First-principles data

the second intermediate in the aqueous cleavage of the Ti-N bond of Ti(OH)3-NH2 (a cluster model of the oxidised surface of a nitride of Ti) by HCl, 3 further explicit waters, etchant at 1 mol/L, its parts already together, a path on which the metal first binds the new group; at this point: with the bond whole and a new group other than water on the metal | ωB97M-V/SMD//B3LYP-D4 | Wiberg bond index of the Ti–N bond to the leaving group: 0.39 | central Ti atomic charge (IAO): 1.31 e | IAO partial charge of the leaving nitrogen atom: -0.78 e | WBI of the newly formed Ti–Cl bond: 0.53
the first transition state in the aqueous cleavage of the Ti-N bond of Ti(NH2)3-NHTi(NH2)3 (a cluster model of a nitrogen-rich nitride of Ti) by H2O2 (keeping its O-O bond), 3 further explicit waters, etchant at 1 mol/L, a path on which the metal first binds the new group; at this point: Ti-O forms and H transfer | ωB97M-V/SMD//B3LYP-D4 | Wiberg bond index of the Ti–N bond to the leaving group: 0.46 | central Ti atomic charge (IAO): 1.28 e | IAO partial charge of the leaving nitrogen atom: -0.93 e | Wiberg bond order of the Ti–O bond being formed: 0.12